{"formula": "diamond cubic silicon", "case": "Zn(Si)–Sn(Si) pair, μ_tot(q = -1) = 1 μB, μ_tot(q = -2) = 0 μB", "xc": "HSE", "mass-weighted displacement ΔQ between the charge states (-1/-2) [amu^½ Å]": 1.51, "largest displacement of an atom between the charge states (-1/-2) [Å]": 0.07}
{"formula": "baddeleyite-type hafnia", "case": "V(O)–V(O) pair, at O sites with 4 Hf neighbors (average 2.20 Å) and 4 Hf neighbors (average 2.20 Å), spin moment 1 μB in the -1 charge state and 0 μB in the -2 charge state", "xc": "HSE", "remark": "the spin is unsure", "mass-weighted displacement ΔQ between the charge states (-1/-2) [amu^½ Å]": 1.95, "largest displacement of an atom between the charge states (-1/-2) [Å]": 0.08}
{"formula": "4H-SiC", "sg": "P63mc", "case": "Cl on C's site next to interstitial H, on the quasi-cubic site of C, net spin 0 μB at charge +2 and 1 μB at charge +1", "xc": "HISS", "mass-weighted displacement ΔQ between the charge states (+2/+1) [amu^½ Å]": 1.66, "largest displacement of an atom between the charge states (+2/+1) [Å]": 0.29}
{"formula": "α-quartz silicon dioxide", "case": "C(O)–As(Si) pair, μ_tot(q = 0) = 1 μB, μ_tot(q = -1) = 0 μB", "xc": "HSE", "remark": "it has rearranged away from the named sites", "mass-weighted displacement ΔQ between the charge states (0/-1) [amu^½ Å]": 2.44, "largest displacement of an atom between the charge states (0/-1) [Å]": 0.17}
{"formula": "β-gallium(III) oxide", "case": "V(O)–N(O) pair, O sites with 4 Ga ligands, mean bond length 2.01 Å, and 3 Ga ligands, mean bond length 1.87 Å, net spin moment 1 μB when the charge is 0 and 0 μB when it is -1, metastable geometry at charge 0", "xc": "HSE", "remark": "one charge is never the lowest (negative U)", "mass-weighted displacement ΔQ between the charge states (0/-1) [amu^½ Å]": 3.37, "largest displacement of an atom between the charge states (0/-1) [Å]": 0.25}
{"formula": "cubic yttria", "case": "V(Y), 6-coordinate Y site, mean Y–O bond length 2.28 Å, spin-only moments 0 μB (charge -1) and 1 μB (charge -2), charge -2 in a higher-lying local minimum", "xc": "r²SCAN", "remark": "one charge is never the lowest (negative U)", "mass-weighted displacement ΔQ between the charge states (-1/-2) [amu^½ Å]": 6.25, "largest displacement of an atom between the charge states (-1/-2) [Å]": 0.96}
{"formula": "cubic diamond (carbon)", "case": "O(C)–Be(C) pair, μ_tot(q = +1) = 1 μB, μ_tot(q = 0) = 0 μB", "xc": "DD-r²SCAN", "mass-weighted displacement ΔQ between the charge states (+1/0) [amu^½ Å]": 0.47, "largest displacement of an atom between the charge states (+1/0) [Å]": 0.09}
{"formula": "Si on Hf's site near the interface of Hf0.5Zr0.5O2/SiO2 on Si(001)", "case": "0.8 Å into the amorphous SiO2 from interface 2, the first interface of SiO2 with Hf0.5Zr0.5O2, at a site bonded to 5 O", "xc": "HSE", "remark": "one site in one model; a metastable level; this method missed its lab check; includes rebonding", "mass-weighted displacement ΔQ between the charge states (-1/-2) [amu^½ Å]": 12.9}